amorphous HfO$_2$ surface at a coverage of 6.7 OH per nm², C atom (bonded to 2 H, N and C) of intact adsorbed HNEtMe, at a coverage of 0.84/nm²; PBEsol ΔSCF on r²SCAN+rVV10 geometries (remark: not checked against measurements; one small patch, and a learned potential made the glass); core-level C 1s binding-energy shift (relative to C bonded to 2 H, N and C in gaseous HNEtMe) -0.74 eV
Ge$_4$SeS$_3$ (No. 2), S-site O (O$_\text{S}$), ordered alloy phase, 2i site with 3 Ge in the first coordination shell, ⟨d⟩ = 2.43 Å, atoms exchanged with pure-element reservoirs; HSE06 (remark: not checked against measurements); formation energy with Fermi level in mid gap -1.15 eV; most stable charge with Fermi level in mid gap 0.00 e; formation energy with Fermi level at valence band top (charge 0) -1.15 eV; formation energy with Fermi level at valence band top (charge -2) 1.92 eV
Si-O bond cleavage in SiF$_3$-OSiH$_3$ by H2O(aq) aided by AcOH, with SiF$_3$-OSiH$_3$ as a model cluster for SiO$_2$, associative pathway, 3 additional explicit waters, etchant concentration 1 mol/L; PBE0-D3(BJ)/SMD//B3LYP-D4 (remark: this method missed its lab check; no saddle was found, so a constrained structure stands in for it); Gibbs energy of the first transition state relative to the separated reactants (Si-O forms, 25 °C) 29.4 kJ/mol
tetragonal P42/nmc ZrO$_2$ with Er substituting 6.25% of the cation sites and charge-compensating vacancies on 1.56% of the O sites, -2% biaxial strain relative to the polar phase's (111) plane, lowest-energy orientation for this phase, one Zr$_{30}$Er$_2$O$_{63}$ SQS cell; HSE06 on r²SCAN+rVV10 geometries (remark: the same calculation in r2SCAN+rVV10 missed its lab check); energy relative to the polar Pca21 film -12.1 meV per formula unit
elementary step Ni(CH$_2$CHCH$_2$)$_2$(ads) + H(ads) → Ni(CH$_2$CHCH$_2$)(ads) + CH$_3$CHCH$_2$(ads) on NiSi(010) (Ni/Si termination, axes b < a < c); harmonic transition-state theory on r²SCAN+rVV10//rev-vdW-DF2 (remark: the same calculation in rev-vdW-DF2 missed its lab check on barriers; a much lower path may exist; only an estimate, as no saddle converged); log10 of the forward rate constant in s⁻¹ (200 °C, per site at unit coverages) -9.8; log10 of the forward rate constant in s⁻¹ (300 °C, per site at unit coverages) -5.6; log10 of the forward rate constant in s⁻¹ (400 °C, per site at unit coverages) -2.6; log10 of the backward rate constant in s⁻¹ (300 °C, per site at unit coverages) -16.5
SiO2 on Si3N4, N atom (bonded to 3 Si at 1.70 to 1.71 Å; 3.3 Å from the defect's centre; 5.6 Å into the amorphous Si3N4 from the other interface) at a Si dangling bond (backed by three N) (charge -1; 6.9 Å into the amorphous Si3N4 from the interface) in a stack; PBEsol ΔSCF on HSE06 geometries (remark: atoms' shifts narrowly missed their lab check; one small model of the interface); core-level N 1s binding-energy shift (relative to the same atom without the defect) -0.59 eV; initial-state part of the N 1s shift (relative to the same atom without the defect) -0.60 eV; final-state (screening) part of the N 1s shift (relative to the same atom without the defect) 0.01 eV
an O vacancy in amorphous In2O3, 180-atom sample no. 2; DD-PBE0 (remark: a learned potential made the glass; not checked against measurements; corrected for the glass's own relaxation); long-range migration barrier from the deepest site (charge +2) 1.34 eV
O interstitial near the amorphous Al$_2$O$_3$/amorphous In$_3$GaZn$_2$O$_8$ interface, in a-In$_3$GaZn$_2$O$_8$ 2.4 Å from interface 1, nearest neighbours 2 Ga + 1 O when q = +2, 2 Ga + 1 Zn when q = -2; HSE06 (remark: one site in one model; a metastable level; the glass itself may hold the carrier; not converged with the cell's size; its depth differs with its charge; this method missed its lab check; includes rebonding); vertical level above valence band of amorphous In3GaZn2O8 (charge -1 to -2) 3.11 eV; relaxation energy after the vertical transition (charge -1 to -2) 2.18 eV; mass-weighted displacement ΔQ between the charge states (-1/-2) 29.1 amu^½ Å